Computed values

At the r2SCAN+rVV10 level, As(S) in 2H-WS2 [P63/mmc, hexagonal] (+2.4% (0001) epitaxial strain, dopant fraction 1/16) (remark: doubtful: it includes the strain energy of another functional's geometry) shows a substitutional energy of 2.11 eV. At the optB88-vdW level, Sb substituting for Se (site 3 of 4) in TiSnSe4 [P3m1] (1 in 16) (remark: doubtful) shows a substitutional energy of 1.73 eV. According to WC, C(Al) in orthorhombic Re3Al [Cmcm, orthorhombic] (1 of 6 replaced) (remark: doubtful: it includes the strain energy of another functional's geometry) has a substitutional energy of 2.67 eV. At the GGA-PBE level, Ir substituting for Ru in RuNiSi4 [P4/mmm] (1 in 4) shows a substitutional energy of -0.66 eV.